| compound | space group | case | functional | remark | result |
|---|---|---|---|---|---|
| In2S2Se | C2/c | Hg substituting for In, 1 in 12 | LDA | doubtful: it includes the strain energy of another functional's geometry | substitutional energy 2.12 eV |
| Fe₅Co₆Ga | Immm | neutral Fe-on-Co antisite defect (FeCo) (next to 6 Co, 6 Fe and 2 Ga), 24-atom simulation cell | PBEsol | - | electronic DOS in a window of about ±0.4 eV centered on the Fermi energy 0.699 states/eV per atom; spin polarization around the Fermi energy -46.17 %; net spin magnetic moment per cell 46.45 μ_B; highest spin magnetic moment among all atomic sites 2.794 μ_B |
| InAlBSb₃ | Imm2 | - | HSE06 | doubtful: it includes the strain energy of another functional's geometry | ΔE_f 0.15 eV/atom |
| AlB2-type ScB2 | P6/mmm | C substituting for B, 1 in 16 | HSE06 | - | substitutional energy 0.61 eV |
| NbAl4 | Cm | - | SevenNet-l3i5 (machine-learned potential) | - | V/N 17.0 Å³ per atom |
| ZrTi4VN6 | P1 | neutral Ti vacancy (site 4 of 4), 36-atom cell | mBEEF | - | electronic DOS in a window of about ±0.4 eV centered on the Fermi energy 0.334 states/eV per atom |
| La₂Ni | C2/m | (110) face, 10.5 Å slab | r2SCAN | - | electronic DOS in a window of about ±0.2 eV centered on the Fermi energy 1.031 states/eV per atom |
| CaMg₄Au₂ | P4₂/mnm | - | PET-MAD-S 1.6 (machine-learned potential) | - | elastic tensor component C44 33.00 GPa; VRH Poisson's ratio 0.326; longitudinal wave velocity of the polycrystalline aggregate 3.920 km s⁻¹; polycrystalline transverse sound velocity 1.992 km s⁻¹; θ_D from the mean sound velocity 237.5 K |
| IrSnSe4 | C2/m | Cl substituting for Se (next to 1 Ir and 2 Sn), 1 in 24 | r2SCAN+D3(BJ)-ATM | - | electronic DOS in a window of about ±0.4 eV centered on the Fermi energy 0.539 states/eV per atom |
| In₂Po₅ | C2/m | 2D sheet, 1 layer thick | HSE12 | - | theoretical lowest direct bandgap 1.900 eV |
| Hf₃IrAl₃Si₂ | P-62m | (10-10) face, 5.7 Å slab | PBEsol | - | electronic DOS in a window of about ±0.2 eV centered on the Fermi energy 0.415 states/eV per atom |
| PtAl₈ | I4/mmm | substitutional Ir impurity at the Pt site (IrPt), on 1 of 8 sublattice sites | r2SCAN | - | electronic DOS in a window of about ±0.4 eV centered on the Fermi energy 0.378 states/eV per atom |
| NaAgIn₂Te₄ | I-4 | neutral Na-on-Ag antisite defect (NaAg), 32-atom simulation cell | LDA | - | theoretical maximum gap around the Fermi energy 0.624 eV; theoretical HOMO-LUMO energy gap ΔE_HL 0.624 eV |
| NbW₂Mo₈ | C2/m | neutral Nb-on-W antisite defect (NbW), 33-atom cell, chemical potentials of the pure elements | PBEsol | - | defect formation energy -0.34 eV |
| Cd₈Te₃Se₄S | Cm | - | HSE06 | - | crystal density 5.489 g/cm³; mean NN distance 2.667 angstrom; a-axis lattice constant 14.48 angstrom; b 8.869 angstrom; c-axis lattice parameter 10.55 angstrom; β (conventional cell) 133.3 degrees |
| Fe₃Ni₅ | Cmmm | - | PBEsol | - | V/N 10.7 Å³ per atom |
| Cd₅S₃Se₂ | Immm | substitutional P impurity at the S site (PS) (site 1 of 2), on 1 of 9 sublattice sites | PBEsol | doubtful: it relaxed to a cell whose proportions differ from the given one's by over 8% | electronic DOS in a window of about ±0.4 eV centered on the Fermi energy 0.320 states/eV per atom |
| Ge4SeSTe2 | - | sheet | PET-MAD-S 1.6 (machine-learned potential) | doubtful: it relaxed to a cell whose proportions differ from the given one's by over 8% | ΔE_f -0.04 eV/atom |
| Ni₃Ag₇Cu₂Sn₄ | Pm | substitutional Pt impurity at the Cu site (PtCu) (next to 4 Ag, 4 Ni and 4 Sn), on 1 of 4 sublattice sites | WC | - | electronic DOS in a window of about ±0.4 eV centered on the Fermi energy 0.442 states/eV per atom |
| RbAg₃Se₂ | C2/m | (100) face, 15.0 Å slab | HSE06 | - | theoretical energy band gap 0.76 eV |
| Cs₂Pt₂NiSe₄ | Fmmm | (110) face, 8.5 Å slab | r2SCAN+rVV10 | - | vacuum work function 4.17 eV |
| CsBi₂F₇ | Cmmm | (100) face, 3.6 Å slab | HISS | doubtful: it includes the strain energy of another functional's geometry | surface formation energy 0.25 J m-2 |
| In₂AlNAs₂ | P3m1 | (11-20) face, 5.9 Å slab | r2SCAN | - | surface formation energy 0.65 J m-2 |
| Ti₃Sn | Pm-3m | - | PBEsol | - | electronic DOS in a window of about ±0.4 eV centered on the Fermi energy 1.467 states/eV per atom |
| NbMnRh6 | P4/mmm | neutral Rh-on-Mn antisite, 32-atom cell | SOGGA | - | electronic DOS in a window of about ±0.4 eV centered on the Fermi energy 1.009 states/eV per atom; spin polarization around the Fermi energy 14.50 %; net spin magnetic moment per cell 10.51 μ_B; highest spin magnetic moment among all atomic sites 3.401 μ_B |
| Ba₃ZrRu₂O₉ | P6₃/mmc | - | r2SCAN+D3(BJ)-ATM | - | ΔE_f -2.60 eV/atom |
| RuIr2Co2 | - | (0001) film, about 10 Å thick (on the ordered crystal's own axes), with Ag for the outermost Ir | LDA | - | magnetization M 0.44 μB/atom |
| Ni₄GeSi₃ | Cmc2₁ | substitutional Al impurity at the Si site (AlSi) (next to 6 Ni and 2 Si), 8.33% Al-doped | r2SCAN+rVV10 | - | electronic DOS in a window of about ±0.4 eV centered on the Fermi energy 0.260 states/eV per atom |
| Ca₂Rh₂As | P-1 | substitutional P impurity at the As site (PAs), on 1 of 6 sublattice sites | PET-OMat-S (machine-learned potential) | - | substitutional energy -0.43 eV |
| MgCd3Zn2O6 | Pm | - | HSE06 | - | theoretical maximum gap around the Fermi energy 1.656 eV; theoretical HOMO-LUMO energy gap ΔE_HL 1.656 eV |
| Sr2MnNi3Ge4 | C222 | Zn substituting for Ni (5-fold site), 1 in 9 | PBEsol+DMFT | - | maximum long-time d-shell magnetic moment in the paramagnetic phase 3.064 μ_B; maximum instantaneous local moment of a d shell 3.342 μ_B |
| Sc₂CdSnO₆ | R3 | - | r2SCAN | - | a-axis lattice constant 5.419 angstrom; c-axis lattice parameter 14.52 angstrom |